{"compound": "Ni atom inserted into amorphous Si2N2O", "system": "charge 0, mean over cells", "method": "HSE06 on r2SCAN geometries", "remark": "not checked against measurements; a learned potential made the glass; an electronic state is unsure", "E_m (10 Å, from lowest-energy site) [eV]": 2.31}
{"compound": "amorphous indium zinc oxide with an atomic In:Zn ratio of 2:1", "system": "Zn atom (bonded to 4 O at 1.91 to 2.07 Å), defect-free, quenched sample 3", "method": "DFT-r2SCAN", "remark": "such values missed their lab check; a learned potential made the glass", "zinc-67 quadrupolar coupling C_Q [MHz]": -14.4, "EFG asymmetry parameter η": 0.46}
{"compound": "4H-SiC", "space_group": "P63mc, no. 186", "system": "boron–magnesium complex (B_Si–Mg_Si), 4H polytype, charge +1, spin 1, on the quasi-cubic site of Si and the quasi-cubic site of Si, about C1 symmetry, nucleus: Mg with 4 C at 2.15 to 2.29 Å, part of the defect, 2.15 Å from the atom with the most spin", "method": "PBEsol on HSE06 geometries", "remark": "the sign means little, as η is near 1", "e²qQ/h for ²⁵Mg [MHz]": -3.07}
{"compound": "hydroxylated monoclinic HfO2(-111), with 2.3 terminal OH and 2.3 bridging OH per nm²", "system": "C atom (in C7H11NZr; bonded to 3 H and N; one of 2 alike) of the adsorbed product of the step O-H* + O-Zr(C5H5)(NMe2)2* → (O)2Zr(C5H5)(NMe2)* + HNMe2 (earlier: ZrCp(NMe2)3 binds at O-H and loses NMe2 as HNMe2), coverage 0.76 per nm²", "method": "HSE06 ΔSCF on r2SCAN+rVV10 geometries", "remark": "not checked against measurements; the product may have lower forms", "C 1s CLS w.r.t. C coordinated to 3 H and 1 N in the free CpZr(NMe2)3 molecule [eV]": -0.43}